a single W adatom on a MoTe$_2$ monolayer (unreacted with the surface) was studied in HSE06+D3(BJ)//r2SCAN+rVV10 (remark: the same calculation in r2SCAN+rVV10 missed its lab check; an atom lies within the surface; rests on an intact structure that is metastable against reacting with the surface), where its energy gain on adsorption of an isolated atom, E(slab) + E(free atom) − E(adatom/slab) equals 5.61 eV.
a single W adatom on monolayer MoS2 (unreacted with the surface) was studied in rev-vdW-DF2 (remark: the same calculation in r2SCAN+rVV10 missed its lab check; rests on an intact structure that is metastable against reacting with the surface), where its energy gain on adsorption of an isolated atom, E(slab) + E(free atom) − E(adatom/slab) equals 2.30 eV.
a single Co adatom on bare tetragonal W2N(001), of the β-Mo2N type (including any reaction with the surface) was studied in RPBE (remark: the same calculation in r2SCAN+rVV10 missed its lab check; it reacts with the surface, and a lower structure may well be missing; the surface is metastable, as it has a lower form), where its energy gain on adsorption of an isolated atom, E(slab) + E(free atom) − E(adatom/slab) equals 4.41 eV.
a single Ru adatom on a clean TiN(111) slab terminated by Ti (unreacted with the surface) was studied in RPBE (remark: the same calculation in r2SCAN+rVV10 missed its lab check; the program warned about an electronic state; the slab's magnetism may be an artefact), where its energy gain on adsorption of an isolated atom, E(slab) + E(free atom) − E(adatom/slab) equals 5.99 eV.
a single Cu adatom on α-cristobalite SiO2(101) with 4.9 Si-H per nm² (unreacted with the surface) was studied in PBEsol (remark: the same calculation in r2SCAN+rVV10 missed its lab check), where its energy gain on adsorption of an isolated atom, E(slab) + E(free atom) − E(adatom/slab) equals 0.22 eV.
a single Mo adatom on Si(100)-(2×1), with one Cl on each dimer atom (including any reaction with the surface) was studied in rev-vdW-DF2 (remark: the same calculation in r2SCAN+rVV10 missed its lab check; an atom lies within the surface; it reacts with the surface, and a lower structure may well be missing), where its energy gain on adsorption of an isolated atom, E(slab) + E(free atom) − E(adatom/slab) equals 3.75 eV.
an isolated Rh adatom on Ta(110) (unreacted with the surface) was studied in PBEsol (remark: the same calculation in r2SCAN+rVV10 missed its lab check), where its energy gain on adsorption of an isolated atom, E(slab) + E(free atom) − E(adatom/slab) equals 7.41 eV.
Within HSE06+D3(BJ)//r2SCAN+rVV10, a single Ru adatom on bare α-Al2O3(0001) (unreacted with the surface) (remark: the same calculation in r2SCAN+rVV10 missed its lab check) is found to have an energy gain on adsorption of an isolated atom, E(slab) + E(free atom) − E(adatom/slab) of 1.65 eV.
Within PBEsol, a single Al adatom on monolayer WSe2 (unreacted with the surface) (remark: the same calculation in r2SCAN+rVV10 missed its lab check) is found to have an energy gain on adsorption of an isolated atom, E(slab) + E(free atom) − E(adatom/slab) of 1.24 eV.
Within r2SCAN+rVV10, a single Ti adatom on bare TiC(100) (unreacted with the surface) (remark: this method missed its lab check) is found to have an energy gain on adsorption of an isolated atom, E(slab) + E(free atom) − E(adatom/slab) of 3.78 eV.
a single Ir adatom on bare Si0.5Ge0.5(100), with buckled dimers (p(2×2)) (including any reaction with the surface) was studied in rev-vdW-DF2 (remark: the same calculation in r2SCAN+rVV10 missed its lab check; an atom lies within the surface; it reacts with the surface, and a lower structure may well be missing), where its energy gain on adsorption of an isolated atom, E(slab) + E(free atom) − E(adatom/slab) equals 6.46 eV.
Within r2SCAN+rVV10, a single Cu adatom on bare wurtzite ZnO(10-10) (unreacted with the surface) (remark: this method missed its lab check) is found to have an energy gain on adsorption of an isolated atom, E(slab) + E(free atom) − E(adatom/slab) of 2.10 eV.